Simulation summary

G0W0@HSE06 with spin-orbit coupling run on chalcopyrite As2MgSn finished: E_inv (G0W0, negative for inverted bands) = 1.54 eV, classification margin from one-shot GW = 1.54 eV
G0W0@HSE06 with spin-orbit coupling run on Ca3Mg4Sn4 [Immm, No. 71] finished: E_inv (G0W0, negative for inverted bands) = -0.35 eV, classification margin from one-shot GW = 0.35 eV
G0W0@HSE06 with spin-orbit coupling run on Ga2Te5 [I4/m] finished: E_inv (G0W0, negative for inverted bands) = 2.14 eV, classification margin from one-shot GW = 2.14 eV
G0W0@HSE06 with spin-orbit coupling run on Br2GeY2 [R-3m, No. 166] finished: E_inv (G0W0, negative for inverted bands) = 1.26 eV, classification margin from one-shot GW = 1.26 eV